Computed values

r2SCAN meta-GGA gives Fe2B7 (Pbam) a shear modulus G of 215 GPa and a tensile modulus of 508 GPa.
r2SCAN+rVV10 predicts that K2HgSnTe4 (I-42m) has a shear modulus G of 13 GPa and a tensile modulus of 32 GPa.
r2SCAN+U gives Mg3FeO4 (C2/m) a shear modulus G of 113 GPa and a tensile modulus of 277 GPa.
r2SCAN meta-GGA gives Ba2LaNi3O7 (Pmmm) a shear modulus G of 66 GPa and a tensile modulus of 170 GPa.
r2SCAN meta-GGA gives ScTi₄N₆ (Cmcm, No. 63) a shear modulus G of 158 GPa and a tensile modulus of 389 GPa.
r2SCAN meta-GGA gives LiGeBO₄ (I4̄, No. 82) a shear modulus G of 63 GPa and a tensile modulus of 156 GPa.
r2SCAN meta-GGA predicts that MgAg2Cd (Fm-3m) has a shear modulus G of 25 GPa and a tensile modulus of 69 GPa.
r2SCAN+rVV10 gives Rh₃Te₄ (C2/m, No. 12) a shear modulus G of 42 GPa and a tensile modulus of 109 GPa.
r2SCAN meta-GGA predicts that YZr3N4 (Cmmm) has a shear modulus G of 160 GPa and a tensile modulus of 392 GPa.
r2SCAN+rVV10 gives CdIn₄Sb₄S (I4̄, No. 82) a shear modulus G of 20 GPa and a tensile modulus of 52 GPa.
r2SCAN meta-GGA gives Tm₂Cr₂C₃ (C2/m, No. 12) a shear modulus G of 85 GPa and a tensile modulus of 218 GPa.
r2SCAN meta-GGA predicts that Mn₃Cu₅ (Cmmm, No. 65) has a shear modulus G of 58 GPa and a tensile modulus of 151 GPa.